| compound | symmetry | system | measured | functional | remark | result |
|---|---|---|---|---|---|---|
| layered monoclinic GeS2 | - | - | GeS2 (amorphous): optical gap 3.15 eV | HSE | - | calculated bandgap energy 3.5 eV |
| LiSbO3 | R-3c, No. 167 | - | - | r²SCAN | - | average electron effective mass 0.50 m₀ |
| Sr3Sc2O6 | I4/mmm, No. 139 | - | - | GGA-PBEsol | - | incompressibility 112 GPa |
| Cd3Be2SSe4 | R3m, No. 160 | - | - | GGA-PBEsol | - | atomic volume 23 Å³ per atom |
| TeO2 | Ima2, No. 46 | applied [001]–[100] shear of +4.5% | - | GGA-PBEsol | - | directional harmonic mean hole mass ⟨1/mh*⟩⁻¹ 1.415 m₀; strain energy 1.369 meV/atom; shearing stress 0.593 GPa |
| In3Ga4Sb3As4 | R3m, No. 160 | -2% (10-10) biaxial strain | - | GGA-PBEsol | - | strain energy 7.883 meV/atom; ⟨σ∥⟩ (tension positive) -2.154 GPa |
| C7H7FO4 | P-1 | - | - | DFT-LDA | doubtful: it includes the strain energy of another functional's geometry | ΔHf -0.7 eV per atom |
| MnGa2SbO8 | Cmmm, No. 65 | - | - | optB86b-vdW+U | - | total magnetic moment per atom 0.2 μ_B/atom |